Calculated properties

formula, symmetry, system, method, remark, result
Cr4Sn3AsP8O32, "Cm, #8", -, r²SCAN+U, the magnetic order is undecided, largest atomic moment 3.02 μB; magnetisation 0.30 T; size of the spin polarisation at Fermi level 100 %; lead of parallel spins over the best other order 0.0 meV per magnetic atom
LuCuO3, "Pnma, #62", -, r²SCAN+U, -, density 8.76 g/cm³; energy above competing phases 72 meV/atom
Ca4ZnO5, "I4, #79", -, "the study of doping limits (r²SCAN, against HSE06's band edges)", -, n-type doping limit below the conduction-band bottom 1.284 eV; p-type doping limit above the valence-band top 0.72 eV
Cu2ZnSnTe2Se2, P1, (111) surface, r2SCAN meta-GGA, may be polar, surface energy 0.43 J/m2
Mn4Co3, "I4/mmm, #139", -, r2SCAN meta-GGA, -, volume 11.9 Å³/atom
He2Ba2CuScO4, "P4/mmm, #123", -, "r²SCAN+U ΔSCF, scaled to measurement", in a strongly distorted host, estimated energy of Ce³⁺'s lowest 4f-5d absorption 2.12 eV
La4Bi2O, "I4/mmm, #139", -, r²SCAN+rVV10, -, bulk modulus 65 GPa
NiRhGe2, "Pmc21, #26", -, r2SCAN meta-GGA, -, energy of formation -0.41 eV/atom
Ca16TiSi7O32, P1, (001) surface, r2SCAN meta-GGA, -, surface energy 1.01 J/m2
Hg3BeTe4 (0 0 1), "I-42m, #121", against: water, "band alignment (HSE06, as a correction to r²SCAN+rVV10)", about 0.5 eV more on a face of like energy, margin for making oxygen at pH 7 by HSE06 -0.24 eV
Zr2TaB6, P6/mmm, -, r2SCAN meta-GGA, -, shear modulus 232 GPa; Young's modulus 539 GPa
Hf3InN, "Cmcm, #63", -, DFT (PBEsol), -, net moment 0.00 μB/atom
ZrCoGa5, "P4/mmm, #123", -, DFT (PBEsol), -, energy of formation -0.47 eV/atom
Ca5Ga2As6 (0 4 1), "Pbam, #55", -, r²SCAN+rVV10, -, work function 4.16 eV
KClO2, "Cmcm, #63", -, r2SCAN meta-GGA, -, density 2.48 g/cm³; energy above competing phases 362 meV/atom; cohesive energy 2.73 eV/atom
CdHfCl6, "P-31c, #163", -, r²SCAN+rVV10, -, volume 26.5 Å³/atom
Ba2Sc2O5, "Pbam, #55", nitrogen interstitial (N_i), r2SCAN meta-GGA, -, binding energy of one added N atom -3.04 eV; volume that one added N atom takes up 10.8 Å³; change of the cell's net moment with one N atom added 1 μB
Mo2Ni6P3 (0 1 0), "Pmmn, #59", spin polarization neglected, r2SCAN meta-GGA, -, surface energy 1.99 J/m2
Ca2InN, "Cmcm, #63", -, r2SCAN meta-GGA, -, energy of formation -0.84 eV/atom
CuIn2AsS2, I-4m2, interstitial H, a hydrogen-like model (on r²SCAN's band mass), a hydrogen-like estimate, "defect's donor level by HSE06, below the conduction-band bottom 0.01 eV; defect's deepest level by HSE06, from the nearer band edge 0.01 eV"
3R-MoSe2, -, carbon substituting for selenium (C_Se), "the study of a defect (r²SCAN+rVV10, against HSE06's band edges)", -, "defect's formation energy in mid-gap, under the growth that favours it 2.39 eV; defect's formation energy in mid-gap on its cheapest site, under the growth that favours it 2.39 eV"
Ag2ZnSnTeS3, "Cm, #8", -, HSE06 hybrid DFT, -, computed band gap 0.91 eV
MgZn2N2 (0001), "P-3m1, #164", -, r²SCAN+rVV10, -, semilocal ionisation energy 3.77 eV; semilocal electron affinity 2.92 eV
K2GeOS2, "Cmc21, #36", -, HSE06 hybrid DFT, -, computed band gap 3.57 eV